## single MoS2 sheet, one impact of a neutral 75 eV Ar atom, incident along the normal, aimed at a point 0.1 Å from the middle of the widest gap between the top atoms, on a line that passes 1.73 Å from S at the top and 1.87 Å from S at the top, slab at 0 K, at the moment of the greatest force on the projectile
RPBE on r2SCAN geometries results
remark: not checked against measurements; one trajectory, not a mean
potential energy (relative to the slab at rest and the projectile far away): 13.35 eV